First-principles data

We ran hybrid DFT (HSE06) on GeS₄V [I4₁md, No. 109] and found that its E_form is -0.39 eV atom⁻¹. When CHf₂N₂V₂ [Imm2, No. 44] is calculated with DFT-PBEsol, the E_form is -1.06 eV atom⁻¹. When Sc2BiSe [R-3m] (on the lattice of In2BiSe) is calculated with DFT-PBEsol, the lowest zone-center optical phonon frequency (negative if imaginary) is 85.05 cm^-1. When Hf2CSe [R3m] is calculated with TM, the density of states N(E) averaged over approximately E_F ± 0.2 eV is 0.121 states/eV per atom. We ran DFT (r2SCAN) on BaO₆Ta₂ [C2/m, No. 12] and found that its mean separation ⟨d⟩ between tantalum and its 6 closest neighbors is 2.019 angstrom. We ran DFT (LDA) on MgPdCuGa [F-43m] (remark: without LO-TO splitting) and found that its highest phonon wavenumber at q = 0 (without LO–TO splitting) is 298 cm^-1. When SrOCl [C2/m] is calculated with DD-r²SCANH, the theoretical lowest direct bandgap is 6.916 eV. We ran DFT-PBEsol on AlCuNb [P6₃/mmc, No. 194] and found that its atomic volume is 14.8 Å³ per atom. When Li₃NbSe₃Te [R3m, No. 160] is calculated with DFT-PBEsol, the Voigt–Reuss–Hill shear modulus is 4.70 GPa, the Young's modulus (Voigt–Reuss–Hill average) is 12.09 GPa, the C11 is 16.63 GPa, the C12 is 5.12 GPa and the C13 is 7.55 GPa. When BaMgO₂ [P4/mmm, No. 123] is calculated with DFT (r2SCAN), the atomic volume is 16.7 Å³ per atom. When SiSn [P-6m2] (-0.8% biaxial strain in the (0001) plane) is calculated with hybrid DFT (HSE06), the strain along the (0001) plane normal is 0.262 %. We ran PBEsol+D3(BJ) on AsBiGa₂O₈ [Cmmm, No. 65] (remark: doubtful: it includes the strain energy of another functional's geometry) and found that its E_form is -1.44 eV atom⁻¹.